DFT results

r2SCAN meta-GGA gives VWIr6 in P4/mmm, #123 an average Bader charge of V of 1.40 e, an average Bader charge of W of 1.36 e and an average Bader charge of Ir of -0.46 e.
r2SCAN meta-GGA gives Ba3CaMg4 in P4/mmm, #123 a Ba 5d projected DOS at the Fermi level (states/eV per Ba atom) of 1.07 and a Ca 3d projected DOS at the Fermi level (states/eV per Ca atom) of 0.79.
r2SCAN meta-GGA predicts that Cs3(BF4)F2 in Cmc21, #36 has an electron density-of-states effective mass of 0.56 m_0, an effective density of states at the conduction band edge at 300 K of 1.1e+19 cm^-3, an energy difference between the first and second conduction bands of 1.27 eV, a valence-band hole effective mass of 20 m_0, a density of states effective mass of holes of 16 m_0 and an effective valence band density of states (300 K) of 1.6e+21 cm^-3.
r2SCAN meta-GGA predicts that Li2CrHfS4 in P2/m, #10 has a D(E_F) with spin-orbit interaction of 0.29 per eV per atom and a cohesive energy E_c including the spin-orbit interaction of 4.54 eV/atom.
HSE06 hybrid DFT predicts that KNaNbCl6 in P-31c, #163 has a calculated E_g of 1.58 eV.
r2SCAN+U predicts that Ca2La2CuTi3O12 in P4/mmm has a minimum titanium–oxygen bond distance d_min of 1.76 Å, a minimum copper–oxygen bond distance d_min of 1.91 Å, a minimum calcium–oxygen bond distance d_min of 2.45 Å and a minimum lanthanum–oxygen bond distance d_min of 2.54 Å.
r2SCAN meta-GGA gives Ca3IrO6 in P21/c, #14 a ΔE to next VB (same spin) of 0.08 eV.
r2SCAN+U+rVV10 predicts that Li2Mn(SO4)2·2H2O in P21/c, #14 has a mean Li Bader volume of 3.2 Å³, a mean Mn Bader volume of 10.1 Å³, a mean H Bader volume of 1.5 Å³, a mean S Bader volume of 3.5 Å³ and a mean O Bader volume of 15.9 Å³.
r2SCAN+U predicts that LiMnP3O9 in P212121, #19 has a formation energy from the elements of -2.48 eV/atom.
r2SCAN meta-GGA gives SrRh6Ge3Si in P-6m2, #187 a shear modulus G of 85.6 GPa, a Young's modulus E of 222 GPa, a Poisson ratio of 0.30, a density ρ of 9.30 g/cc, a bulk modulus under hydrostatic loading of 184 GPa and a universal anisotropic index of 0.18.
r2SCAN meta-GGA gives FeTh2Se5 in C2/c, #15 a Fe 3d orbital occupancy per atom of 6.4, a normalized first moment of the occupied Fe 3d projected density of states about the VBM of -3.13 eV, a Th 6d orbital occupancy per atom of 2.3, a Th 5f orbital occupancy per atom of 0.6, a normalized first moment of the occupied Th 5f projected density of states about the VBM of -2.00 eV and a Se 4p orbital occupancy per atom of 4.6.
r2SCAN meta-GGA predicts that HfZr2NiIr2Al3 in Amm2, #38 has a wavelength at the reflectance minimum of 600 nm and a dip reflectivity R_dip of 52 %.
r2SCAN+rVV10 shifted to the HSE06 gap gives claudetite (As2O3) in P21/c, #14 a n (λ = 589 nm, E at 54° to c) of 1.97, an index of refraction along b at a wavelength of 589 nm of 2.00 and a refractive index for 589 nm light polarised at an angle of 16° to the a-axis of 2.04. When it is measured, the refractive index is 1.92 (claudetite, at 589 nm, anisotropic crystal).
HSE06 hybrid DFT gives CoPtSbO6 in P-31c, #163 a calculated lowest direct bandgap of 1.11 eV.
HSE06 hybrid DFT predicts that Tl3La2DyTe6 in C2/m (remark: 4f levels left out) has a calculated lowest direct bandgap of 1.85 eV.
r2SCAN meta-GGA predicts that La2Au4ZnSi3 in P-4m2, #115 has a formation energy from the elements of -0.70 eV/atom.